According to r²SCAN, LiYPd2P2 in #164 has a permittivity at 633 nm (ε1) of -1.5 and a permittivity at 633 nm (ε2) of 4.9. According to r²SCAN, InAl5 in #12 has a permittivity at 633 nm (ε1) of -55 and a permittivity at 633 nm (ε2) of 22. At the r²SCAN level, SrCaPd2Zn2 in P-3m1 shows a permittivity at 633 nm (ε1) of -9.3 and a permittivity at 633 nm (ε2) of 12. At the r²SCAN level, YPd4Au8 in #139 shows a permittivity at 633 nm (ε1) of -5.1 and a permittivity at 633 nm (ε2) of 18. At the r²SCAN level, Sc8C3O3N in #166 shows a permittivity at 633 nm (ε1) of 6.9 and a permittivity at 633 nm (ε2) of 5.7. At the r²SCAN level, La5PdGa2 in Pbam shows a permittivity at 633 nm (ε1) of -5.4 and a permittivity at 633 nm (ε2) of 20. According to r²SCAN, Sr3Ag3Al8 in Immm has a permittivity at 633 nm (ε1) of -1.4 and a permittivity at 633 nm (ε2) of 25. At the r²SCAN level, Y6PSe2S3 in #12 shows a permittivity at 633 nm (ε1) of -4.6 and a permittivity at 633 nm (ε2) of 2.5. At the r²SCAN level, HfZrFeCo in F-43m shows a permittivity at 633 nm (ε1) of 12 and a permittivity at 633 nm (ε2) of 22. According to r²SCAN, Sc2AgAl in Fm-3m has a permittivity at 633 nm (ε1) of -0.12 and a permittivity at 633 nm (ε2) of 15. At the r²SCAN level, La3Rh2PdSn3 in #189 shows a permittivity at 633 nm (ε1) of 3.2 and a permittivity at 633 nm (ε2) of 22. At the r²SCAN level, La2Pd4ZnGe3 in #115 shows a permittivity at 633 nm (ε1) of -2.8 and a permittivity at 633 nm (ε2) of 13. According to r²SCAN, ordered Rb0.5Na0.5In2 in #191 has a permittivity at 633 nm (ε1) of 6.9 and a permittivity at 633 nm (ε2) of 35. According to r²SCAN, LaNiAl2 in #63 has a permittivity at 633 nm (ε1) of -2.6 and a permittivity at 633 nm (ε2) of 20. At the r²SCAN level, PaIrAl in P-62m shows a permittivity at 633 nm (ε1) of 7.6 and a permittivity at 633 nm (ε2) of 23. At the r²SCAN level, Pd2Cu2Au in #12 shows a permittivity at 633 nm (ε1) of -8.5 and a permittivity at 633 nm (ε2) of 17. According to r²SCAN, HfNi4Al8 in #139 has a permittivity at 633 nm (ε1) of -2.0 and a permittivity at 633 nm (ε2) of 19. At the r²SCAN level, YAsO in #44 shows a permittivity at 633 nm (ε1) of 7.2 and a permittivity at 633 nm (ε2) of 20. According to r²SCAN, MgRuZn in #74 has a permittivity at 633 nm (ε1) of 0.38 and a permittivity at 633 nm (ε2) of 24. According to r²SCAN, CaGa2 in #74 has a permittivity at 633 nm (ε1) of 11 and a permittivity at 633 nm (ε2) of 26. At the r²SCAN level, HfMoGa in #74 shows a permittivity at 633 nm (ε1) of -0.03 and a permittivity at 633 nm (ε2) of 25. According to r²SCAN, NiAl6Si2 in #189 has a permittivity at 633 nm (ε1) of 0.76 and a permittivity at 633 nm (ε2) of 45. At the r2SCAN+rVV10 level, AsP2 in #12 shows a permittivity at 633 nm (ε1) of 9.1 and a permittivity at 633 nm (ε2) of 4.4. According to r²SCAN, La3AuIn3Ge2 in #189 has a permittivity at 633 nm (ε1) of 1.4 and a permittivity at 633 nm (ε2) of 23. At the r²SCAN level, SrPd4Si4 in #137 shows a permittivity at 633 nm (ε1) of 2.2 and a permittivity at 633 nm (ε2) of 21. According to r²SCAN, Ag2Au9Ge in #123 has a permittivity at 633 nm (ε1) of -15 and a permittivity at 633 nm (ε2) of 12. At the r²SCAN level, Zr2GaP in #11 shows a permittivity at 633 nm (ε1) of 1.4 and a permittivity at 633 nm (ε2) of 20. At the r²SCAN level, Zn2Ga6Al3 in #166 shows a permittivity at 633 nm (ε1) of -57 and a permittivity at 633 nm (ε2) of 24. At the r²SCAN level, Sr2Pd4GaGe3 in P-4m2 shows a permittivity at 633 nm (ε1) of -13 and a permittivity at 633 nm (ε2) of 11. According to r²SCAN, TiSb in #198 has a permittivity at 633 nm (ε1) of 6.5 and a permittivity at 633 nm (ε2) of 19. According to r²SCAN, ErCuIn in P-62m has a permittivity at 633 nm (ε1) of -1.5 and a permittivity at 633 nm (ε2) of 16. According to r²SCAN, Y6SbP3Se2 in #12 has a permittivity at 633 nm (ε1) of 6.3 and a permittivity at 633 nm (ε2) of 4.9.